First-principles data

PBE gives CdBi2 (P6/mmm) a density of states within about 0.2 eV of the Fermi energy of 0.617 states/eV per atom, an avg. Fermi velocity vF of 8.558 10⁵ m/s, a direction-averaged Drude plasma frequency of 7.713 eV, a bare in-plane plasma frequency ωp,ab of 7.013 eV, a ħω_p,c of 8.952 eV and a ρ0λ averaged over transport directions of 9.382 10⁻¹⁶ Ω m².
PBE gives LiCdPO4 (I-4) a theoretical E_gap of 3.15 eV.
r2SCAN gives cubic perovskite cesium lead triiodide an a-axis length of 6.349 Å, a calculated density of 4.676 g/cc and an average nearest-neighbor distance of 3.438 Å. Experimentally, CsPbI3 (Pm-3m) has a = 6.289 Å (cubic perovskite).
PBE gives TiTaO4 (titanium tantalum oxide) (Pmn21) (same cell size and shape as TiVO4) a highest spin moment of any atom of 0.192 μ_B.
LDA predicts that Cd6S3Se2Te (Cm) (uniaxially strained by -1% along [100]) has an a-axis length of 15.45 Å, a lattice constant b of 4.230 Å, a lattice constant c of 10.09 Å, a calculated density of 5.524 g/cc, an average nearest-neighbor distance of 2.539 Å and a min. Cd–1NN distance of 2.487 Å.
LDA gives CaVAsO6 (Cm) (biaxially strained by +0.5% in the (001) plane) (remark: doubtful) a mh* (harmonic average over directions) of 6.450 m_e.
EAM (force field) predicts that PtFe2 intermetallic (P-3m1) has a V/N of 12.3 Å^3/atom.
PET-OMat-S (machine-learned potential) gives RbKCa2F6 (Fm-3m) (+3% uniaxial strain along [001], other dimensions held) a total energy per atom referenced to zero strain of 4.663 meV/atom and a uniaxial stress (+ tensile, − compressive) of 2.596 GPa.
rev-vdW-DF2 predicts that Hf2TiNbN4 (Pmmm) (remark: doubtful: it includes the strain energy of another functional's geometry) has a formation enthalpy of -1.73 eV per atom.
r2SCAN gives ZrSiC2 (P63mc) (uniaxially strained by -0.75% along [0001]) a mh* (harmonic average over directions) of 0.741 m_e, a total energy per atom referenced to zero strain of 0.749 meV/atom and a uniaxial stress (+ tensile, − compressive) of -2.394 GPa.
PBE gives Hf2Ti2CN3 (R-3m) (uniaxially strained by +1.5% along [0001]) an average Poisson strain of -0.339 %.
PBEsol gives Fe5Co4Ni intermetallic (R-3m) (biaxially strained by +1.5% in the (0001) plane) an a-axis length of 4.018 Å, a lattice constant c of 24.02 Å, a calculated density of 8.511 g/cc, an average nearest-neighbor distance of 2.394 Å, a min. Ni–1NN distance of 2.416 Å and a first-shell Ni bond distance (max.) of 2.460 Å.
r2SCAN gives GeSiC (P3m1) an a-axis length of 3.611 Å, a lattice constant c of 8.568 Å, a calculated density of 3.868 g/cc and an average nearest-neighbor distance of 2.036 Å.
PBEsol gives Be2Mn intermetallic (P63/mmc) a theoretical E_gap of 0.00 eV.
vdW-DF2 gives a sheet of Mo3S5Te (remark: doubtful) a CBM depth below vacuum of 4.32 eV.
vdW-DF2 predicts that MgCd4ZnS6 (P3m1) (+2.4% biaxial strain in the (10-10) plane, other dimensions held) has a mh* (harmonic average over directions) of 0.449 m_e.